Computed values

At the r2SCAN + SOC level, tetragonal Co11Ni4 (space group P42/mnm) shows an orbital moment per Ni atom (M ∥ c) of 0.037 Bohr magnetons.
According to r2SCAN + SOC, rhombohedral TlGdSe2 (space group R-3m) has a Gd orbital magnetic moment (spin quantization axis along [0.20 0.40 1]) of 0.021 Bohr magnetons and a local orbital moment on Gd for spin quantisation along the a axis of 0.019 Bohr magnetons.
At the r2SCAN + SOC level, orthorhombic MnPt2Zn (space group Pmmm) shows an orbital moment per Mn atom (M ∥ c) of 0.031 Bohr magnetons and a m_orb(Mn) for M ∥ b of 0.032 Bohr magnetons.
According to r2SCAN + SOC, monoclinic La2Mn2C2N (space group C2/m) has a Mn orbital magnetic moment (spin quantization axis along [0.46 0 1]) of -0.006 Bohr magnetons, a Mn orbital magnetic moment (spin quantization axis along [1 0 −0.60]) of -0.001 Bohr magnetons and a C orbital magnetic moment (spin quantization axis along [1 0 −0.60]) of -0.003 Bohr magnetons.